DFT results

crystal; space group; system; theory; remark; result
Rh(100) slab with adsorbed atomic F; -; -; RPBE//rev-vdW-DF2; the same calculation in rev-vdW-DF2 missed its lab check on binding energies; "ΔG_ads (harmonic approximation, 200 °C, 10 Pa) -2.53 eV; ΔG_ads (harmonic approximation, 300 °C, 10 Pa) -2.32 eV; ΔG_ads (harmonic approximation, 400 °C, 10 Pa) -2.12 eV"
rutile GeO2; P42/mnm, #136; Si-Ga pair (SiGe–GaGe), most favourable atomic arrangement for each defect charge; HSEsol; "the supercell may bias an open shell's anisotropy; not checked against measurements"; "strain derivative of the defect formation energy, dE_f/dε, for biaxial tension in the (001) plane, q = +1, EF at the VBM -17 meV/%; formation energy change per unit tensile strain under [100] uniaxial stress, q = +1, EF at the valence band maximum -4 meV/%"